First-principles data

Q: What does ensemble Monte Carlo (on r²SCAN's valleys corrected by HSE06) give for BCu2InSe4 in I-4?
A: The average electron velocity over the first 50 nm at 100 kV/cm is 3.58 10⁷ cm/s and the drift velocity of electrons in an electric field of 100 kV/cm is 0.80 10⁷ cm/s.

Task: estimate the ensemble Monte Carlo (on r²SCAN's valleys corrected by HSE06, with an input set by hand) result for Ag2BeSe4Si in I-4 (bands: hse06, direction: fastest, kelvin: 300, field: 100, length: 50, mass: 0.27, screening: 0.045) (remark: with an input chosen by hand).
Answer: average electron velocity over the first 50 nm at 100 kV/cm 1.60 10⁷ cm/s and longitudinal electron mobility (∥ E, Monte Carlo) 310 cm²/(V s)

Task: estimate the ensemble Monte Carlo (on r²SCAN's valleys corrected by HSE06) result for Ag2CdSSe3Si in P1 (bands: hse06, direction: fastest, kelvin: 300, field: 100, length: 50).
Answer: average electron velocity over the first 50 nm at 100 kV/cm 2.66 10⁷ cm/s and longitudinal electron mobility (∥ E, Monte Carlo) 550 cm²/(V s)

Q: What does ensemble Monte Carlo (on r²SCAN's valleys corrected by HSE06) give for BaAl2Te4 in P4/nbm?
A: The average electron velocity over the first 50 nm at 100 kV/cm is 1.26 10⁷ cm/s and the drift velocity of electrons in an electric field of 100 kV/cm is 0.88 10⁷ cm/s.

Q: What does ensemble Monte Carlo (on r²SCAN's valleys corrected by HSE06) give for AgAlTe2 in I-42d?
A: The average electron velocity over the first 50 nm at 100 kV/cm is 3.31 10⁷ cm/s and the drift velocity of electrons in an electric field of 100 kV/cm is 0.57 10⁷ cm/s.

Q: What does ensemble Monte Carlo (on r²SCAN's valleys corrected by HSE06) give for zinc-blende GaAs in F-43m?
A: The average electron velocity over the first 50 nm at 100 kV/cm is 5.53 10⁷ cm/s and the drift velocity of electrons in an electric field of 100 kV/cm is 0.75 10⁷ cm/s.

Task: estimate the ensemble Monte Carlo (on r²SCAN's valleys corrected by HSE06) result for AlAsSZn in I212121 (bands: hse06, direction: fastest, kelvin: 300, field: 100, length: 50).
Answer: average electron velocity over the first 50 nm at 100 kV/cm 1.80 10⁷ cm/s and longitudinal electron mobility (∥ E, Monte Carlo) 400 cm²/(V s)

Task: estimate the ensemble Monte Carlo (on r²SCAN's valleys corrected by HSE06) result for chalcopyrite CdGeP2 in I-42d.
Answer: average electron velocity over the first 50 nm at 100 kV/cm 2.09 10⁷ cm/s and drift velocity of electrons in an electric field of 100 kV/cm 0.59 10⁷ cm/s

Task: estimate the ensemble Monte Carlo (on r²SCAN's valleys corrected by HSE06, with an input set by hand) result for Ag2ZnSiSe4 in I-4 (bands: hse06, direction: fastest, kelvin: 300, field: 100, length: 50, height: 0.65) (remark: with an input chosen by hand).
Answer: average electron velocity over the first 50 nm at 100 kV/cm 3.22 10⁷ cm/s and longitudinal electron mobility (∥ E, Monte Carlo) 880 cm²/(V s)

Task: estimate the ensemble Monte Carlo (on r²SCAN's valleys corrected by HSE06) result for BaCuSe3Y in Cmcm.
Answer: average electron velocity over the first 50 nm at 100 kV/cm 0.82 10⁷ cm/s and drift velocity of electrons in an electric field of 100 kV/cm 0.89 10⁷ cm/s

Q: What does ensemble Monte Carlo (on r²SCAN's valleys corrected by HSE06) give for CdMg2Se3 in Cc?
A: The average electron velocity over the first 50 nm at 100 kV/cm is 2.18 10⁷ cm/s and the drift velocity of electrons in an electric field of 100 kV/cm is 1.44 10⁷ cm/s.

Task: estimate the ensemble Monte Carlo (on r²SCAN's valleys corrected by HSE06, with an input set by hand) result for MgS3Zn2 in Cmc21 (bands: hse06, direction: fastest, kelvin: 300, field: 100, length: 50, mass: 0.23, screening: 0.089) (remark: with an input chosen by hand).
Answer: average electron velocity over the first 50 nm at 100 kV/cm 1.42 10⁷ cm/s and longitudinal electron mobility (∥ E, Monte Carlo) 280 cm²/(V s)

Q: What does ensemble Monte Carlo (on r²SCAN's valleys corrected by HSE06) give for Cd4SeTe3 in Pmm2?
A: The average electron velocity over the first 50 nm at 100 kV/cm is 3.99 10⁷ cm/s and the drift velocity of electrons in an electric field of 100 kV/cm is 0.51 10⁷ cm/s.

Q: What does ensemble Monte Carlo (on r²SCAN's valleys corrected by HSE06) give for chalcopyrite As2GeZn in I-42d?
A: The average electron velocity over the first 50 nm at 100 kV/cm is 4.82 10⁷ cm/s and the drift velocity of electrons in an electric field of 100 kV/cm is 0.55 10⁷ cm/s.

Q: What does ensemble Monte Carlo (on r²SCAN's valleys corrected by HSE06) give for Cd2SnGeP4 in I-4?
A: The average electron velocity over the first 50 nm at 100 kV/cm is 4.20 10⁷ cm/s and the drift velocity of electrons in an electric field of 100 kV/cm is 0.73 10⁷ cm/s.

Task: estimate the ensemble Monte Carlo (on r²SCAN's valleys corrected by HSE06) result for Se3TeZn4 in R3m.
Answer: average electron velocity over the first 50 nm at 100 kV/cm 3.47 10⁷ cm/s and drift velocity of electrons in an electric field of 100 kV/cm 0.82 10⁷ cm/s